Calculated properties

the reaction Ir(hfac)(CO)2* → Ir(CO)2* + hfac* on Ir(211) precovered with 2.2 Si per nm² (1.82 nm² cell, hfac: hexafluoroacetylacetonate) was studied in rev-vdW-DF2 (remark: this method missed its lab check on clean surfaces' barriers; the barrier may be too high, as the path starts above the reactants' lowest state; the saddle has no imaginary mode on a rigid slab), where its activation energy from the adsorbed reactant equals 0.71 eV and its E$_{TS}$ − E(gas-phase reactant) equals -2.71 eV. Within rev-vdW-DF2, the reaction Al(N(CH3)2)3* → Al(N(CH3)2)2* + N(CH3)2* on Al-terminated RuAl(100) precovered with 3.1 N(CH3)2 per nm² (1.61 nm² cell) (remark: this method missed its lab check on clean surfaces' barriers; the layer rearranges into a higher form than its reference, and a lower one may exist; the search may have missed a lower arrangement of the layer) is found to have an activation energy from the adsorbed reactant of 0.84 eV and a ΔE$_{TS}$ relative to the clean surface (gas-phase reference for both) of 0.70 eV. Within optB88-vdW//rev-vdW-DF2, the reaction Ru(cymene)(chd)* → Ru(cymene)* + chd* on Ru(0001) precovered with 10.1 H per nm² (1.59 nm² cell, chd: 1,3-cyclohexadiene, cymene: p-cymene) (remark: the same calculation in rev-vdW-DF2 missed its lab check on clean surfaces' barriers; the layer rearranges into a higher form than its reference, and a lower one may exist; the search may have missed a lower arrangement of the layer; the path may rise further; only an estimate, as no saddle converged) is found to have an activation energy from the adsorbed reactant of 1.25 eV. Within r2SCAN+rVV10//rev-vdW-DF2, scission of surface-bound HfH(NH$_{2}$)F into surface-bound HfHF and NH$_{2}$ on the Hf/N termination of HfN(100) (remark: the same calculation in rev-vdW-DF2 missed its lab check) is found to have an activation energy from the adsorbed reactant of 1.29 eV. Within r2SCAN+rVV10//rev-vdW-DF2, the surface reaction Ni(CH$_{3}$N(CH$_{2}$)CH$_{2}$CH$_{2}$N(CH$_{3}$)CH$_{3}$)Cl$_{2}$(ads) → NiCl$_{2}$(ads) + CH$_{3}$N(CH$_{2}$)CH$_{2}$CH$_{2}$N(CH$_{3}$)CH$_{3}$(ads) on Al-terminated Ni$_{2}$Al$_{3}$(10$\bar{1}$1) (remark: the same calculation in rev-vdW-DF2 missed its lab check) is found to have an activation energy from the adsorbed reactant of 0.64 eV. Within optB88-vdW//rev-vdW-DF2, the step cyclo[CH(SiI)CHCHCHCH]* → cyclo[CH(Si)CHCHCHCH]* + I* on silicon-terminated C49-TiSi$_{2}$(021) (axes a < c < b) (remark: the same calculation in rev-vdW-DF2 missed its lab check; the barrier may be too low, as DFT didn't follow the whole path) is found to have an activation energy from the adsorbed reactant of 0.42 eV. the reaction AlH(iPr-amd)* → Al(iPr-amd)* + H* on Al/Cu-terminated η2-CuAl(001) (axes b < c < a) (iPr-amd: N,N'-diisopropylacetamidinate) was studied in r2SCAN+rVV10//rev-vdW-DF2 (remark: the same calculation in rev-vdW-DF2 missed its lab check; the barrier may be far too high, as the path may not begin at the reactant's lowest pose), where its activation energy from the adsorbed reactant equals 1.09 eV. the NiSi$_{2}$(111) surface reaction SiH$_{2}$Cl$_{2}$* → SiH$_{2}$Cl* + Cl* (Si-terminated slab, 15.6 at./nm² of preadsorbed Si) (in-plane cell area 1.15 nm²) was studied in rev-vdW-DF2 (remark: this method missed its lab check on clean surfaces' barriers), where its activation energy from the adsorbed reactant equals 0.57 eV, its E$_{TS}$ − E(gas-phase reactant) equals 0.26 eV and its ΔE$_{TS}$ relative to the clean surface (gas-phase reference for both) equals 0.03 eV. Within optB88-vdW//rev-vdW-DF2, the reaction SiH3N(CH3)2* → SiH2N(CH3)2* + H* on Si-terminated Mo3Si(110) precovered with 16.3 O per nm² (1.35 nm² cell) (remark: the same calculation in rev-vdW-DF2 missed its lab check on clean surfaces' barriers; the surface itself rearranges; the layer rearranges into a lower form than its reference; it may split as it lands; counts from the reactant's rearranged layer; the top may be too high, as its layer is in a higher form than the reactant's; the search may have missed a lower arrangement of the layer; may include a further rebuilding of the surface) is found to have an activation energy from the adsorbed reactant of 1.21 eV. Within rev-vdW-DF2, the reaction N(CH3)2* → CH3NCH2* + H* on Pt(111) (remark: this method missed its lab check) is found to have an activation energy from the adsorbed reactant of 0.41 eV. Within r2SCAN+rVV10//rev-vdW-DF2, Co(CO)$_{3}$(NO)* → Co(CO)$_{3}$* + NO* on Cl-precovered, Si-terminated CoSi$_{2}$(111) (8.1 Cl/nm²) (in-plane cell area 1.12 nm²) (remark: the same calculation in rev-vdW-DF2 missed its lab check on clean surfaces' barriers; the surface itself rearranges; only an estimate, as no saddle converged) is found to have an activation energy from the adsorbed reactant of 2.35 eV and an E$_{TS}$ − E(gas-phase reactant) of 2.00 eV. Within optB88-vdW//rev-vdW-DF2, the HCHO–H bond-breaking step CH$_{3}$O* → HCHO* + H* on Al-terminated D023-ZrAl$_{3}$(110) (remark: the same calculation in rev-vdW-DF2 missed its lab check) is found to have an activation energy from the adsorbed reactant of 2.03 eV. Within rev-vdW-DF2, the reaction (CH3)2NNH2* → N(CH3)2* + NH2* on Mo(110) precovered with 2.3 acac per nm² (1.75 nm² cell, acac: acetylacetonate) (remark: this method missed its lab check on clean surfaces' barriers; the layer has a lower arrangement that the search missed) is found to have an activation energy from the adsorbed reactant of 0.45 eV. Within RPBE//rev-vdW-DF2, the reaction AlI3* → AlI2* + I* on Al-terminated γ-TiAl(110) precovered with 17.5 Al per nm² (in-plane cell area 1.37 nm²) is found to have an activation energy from the adsorbed reactant of 0.22 eV and an E$_{TS}$ − E(gas-phase reactant) of -0.63 eV. Within optB88-vdW//rev-vdW-DF2, MoF$_{5}$* → MoF$_{4}$* + F* on I-precovered, Si-terminated tetragonal MoSi$_{2}$(112) (5.6 I/nm²) (in-plane cell area 1.24 nm²) (remark: the same calculation in rev-vdW-DF2 missed its lab check on clean surfaces' barriers; the surface itself rearranges; the layer rearranges into a higher form than its reference, and a lower one may exist; the search may have missed a lower arrangement of the layer; further bonds break past the saddle) is found to have an activation energy from the adsorbed reactant of 0.60 eV and an E$_{TS}$ − E(gas-phase reactant) of -0.55 eV. Within optB88-vdW//rev-vdW-DF2, the dissociation of adsorbed SiClF$_{2}$ into adsorbed SiF$_{2}$ and adsorbed Cl on the Si-terminated (021) surface of ZrSi$_{2}$ (c < a < b setting) (remark: the same calculation in rev-vdW-DF2 missed its lab check) is found to have an activation energy from the adsorbed reactant of 0.57 eV. Within rev-vdW-DF2, the reaction RhCl(CO)2* → Rh(CO)2* + Cl* on Rh(100) (remark: this method missed its lab check; it probably has a faster way to split) is found to have an activation energy from the adsorbed reactant of 0.09 eV and an E$_{TS}$ − E(gas-phase reactant) of -3.93 eV. Within rev-vdW-DF2, the reaction Pt(CH3)2(CO)2* → Pt(CH3)2(CO)* + CO* on Si-terminated PtSi(011) (axes b < a < c) precovered with 15.8 Si per nm² (in-plane cell area 1.58 nm²) (remark: this method missed its lab check on clean surfaces' barriers; the surface itself rearranges; the search may have missed a lower arrangement of the layer) is found to have an activation energy from the adsorbed reactant of 0.50 eV, an E$_{TS}$ − E(gas-phase reactant) of -0.59 eV and a ΔE$_{TS}$ relative to the clean surface (gas-phase reference for both) of 0.24 eV. the reaction Ni(tmeda)Cl2* → Ni(CH3N(CH2)CH2CH2N(CH3)CH3)Cl2* + H* on Ni/Si-terminated NiSi(111) precovered with 2.6 H per nm² (1.54 nm² cell, tmeda: tetramethylethylenediamine) was studied in r2SCAN+rVV10//rev-vdW-DF2 (remark: the same calculation in rev-vdW-DF2 missed its lab check on clean surfaces' barriers; an adsorbed state may be short-lived; only an estimate, as no saddle converged; may be bound too weakly, as this method favours another spin), where its activation energy from the adsorbed reactant equals 2.62 eV. Within r2SCAN+rVV10//rev-vdW-DF2, MoO(OH)Br$_{2}$* → MoO$_{2}$Br$_{2}$* + H* on the Si-terminated Mo$_{5}$Si$_{3}$(110) surface (remark: the same calculation in rev-vdW-DF2 missed its lab check; the barrier may be too low, as DFT didn't follow the whole path) is found to have an activation energy from the adsorbed reactant of 1.43 eV. Within r2SCAN+rVV10//rev-vdW-DF2, the reaction CH2CCH* → CH2CC* + H* on Al/Cu-terminated θ-CuAl2(101) (remark: the same calculation in rev-vdW-DF2 missed its lab check) is found to have an activation energy from the adsorbed reactant of 1.66 eV. Within rev-vdW-DF2, the reaction Ni(CH2CHCH2)(Cp)* → Ni(cyclo[CCHCHCHCH])(CH2CHCH2)* + H* on Al/Ni-terminated NiAl(110) precovered with 12.8 Al per nm² (0.94 nm² cell) (remark: this method missed its lab check on clean surfaces' barriers; the surface itself rearranges; a lower path, on which other bonds change too, may exist) is found to have an activation energy from the adsorbed reactant of 2.17 eV and an E$_{TS}$ − E(gas-phase reactant) of 0.21 eV. Me-amd* → CH$_{3}$NC(CH$_{3}$)NCH$_{2}$* + H* on Co(0001) (Me-amd: N,N'-dimethylacetamidinate) was studied in optB88-vdW//rev-vdW-DF2 (remark: the same calculation in rev-vdW-DF2 missed its lab check), where its activation energy from the adsorbed reactant equals 0.71 eV. Within RPBE//rev-vdW-DF2, the reaction SiH$_{4}$* → SiH$_{3}$* + H* on Si-terminated TaSi$_{2}$(10$\bar{1}$2) precovered with 7.9 CH$_{3}$ per nm² (in-plane cell area 1.53 nm²) (remark: the surface itself rearranges; the layer rearranges into a higher form than its reference, and a lower one may exist; it may split as it lands; the layer has a lower arrangement that the search missed; the reactant is unbound in this method, so this means little) is found to have an activation energy from the adsorbed reactant of 0.23 eV.